{"formula": "WIr4Al5", "sg": "P4/mmm", "xc": "DFT-LDA", "remark": "doubtful: it includes the strain energy of another functional's geometry", "energy of formation [eV/atom]": -0.77}
{"formula": "YZn2Ge", "sg": "P4/mmm", "case": "+2.4% biaxial strain in the (001) plane", "xc": "GGA-PBEsol", "lowest optical phonon at the zone centre (negative if imaginary) [cm⁻¹]": 52.28}
{"formula": "SrCaSnO4", "sg": "Pmc2_1", "xc": "GGA-PBEsol", "energy of formation [eV/atom]": -2.51}
{"formula": "Pd2Si", "sg": "I4/mmm", "xc": "GGA-PBEsol", "density of states within about 0.2 eV of the Fermi level [states/eV per atom]": 0.329, "mean Fermi velocity [10⁵ m/s]": 8.289, "shear modulus (Hill average) [GPa]": 55.79, "Young's modulus (Hill average) [GPa]": 152.4, "Poisson's ratio (Hill average)": 0.365, "longitudinal speed of sound in a polycrystal [km/s]": 5.216}
{"formula": "ScZrRuCu", "sg": "P4mm", "xc": "HSE12", "density of states within about 0.2 eV of the Fermi level [states/eV per atom]": 0.483}
{"formula": "Ba2LuWO6", "sg": "C2/m", "xc": "r²SCAN+D3(BJ)-ATM", "energy of formation [eV/atom]": -3.18}
{"formula": "Sc2ZnSnO6", "sg": "R3", "case": "[0001] axis strained uniaxially by -2%", "xc": "MACE-MPA-0 (machine-learned potential)", "energy relative to the unstrained cell [meV/atom]": 2.523, "uniaxial stress, positive in tension [GPa]": -3.323}
{"formula": "SrCu2SiS4", "sg": "I-42m", "xc": "PBEsol+D3(BJ)", "remark": "without LO-TO splitting", "top optical phonon [cm-1]": 540}
{"formula": "Ni4TiGe3", "sg": "Im-3m", "xc": "PBEsol+DMFT", "largest lasting moment of a d shell in the paramagnet [μB]": 0.275, "largest instantaneous moment of a d shell [μB]": 1.626, "mass enhancement of the quasiparticles": 1.277}
{"formula": "Sr2SeTe", "sg": "P4/mmm", "xc": "r²SCAN", "lattice constant a [Å]": 4.604, "lattice constant c [Å]": 6.512, "density [g/cm³]": 4.593, "mean distance to the nearest neighbour [Å]": 3.255, "shortest distance from Sr to another atom [Å]": 3.255}
{"formula": "Ag6Au2Te3Se", "sg": "R3", "xc": "r²SCAN", "density [g/cm³]": 8.411, "mean distance to the nearest neighbour [Å]": 2.697, "lattice constant a [Å]": 7.647, "lattice constant c [Å]": 17.58, "mean distance from Se to its 7 nearest neighbours [Å]": 2.840, "mean distance from Te to its 7 nearest neighbours [Å]": 2.901}
{"formula": "LiZnP", "sg": "F-43m", "case": "-2% biaxial strain in the (111) plane", "xc": "HSE", "calculated band gap [eV]": 1.83, "measured": "unstrained LiZnP (F-43m): band gap 2.04 eV (direct)"}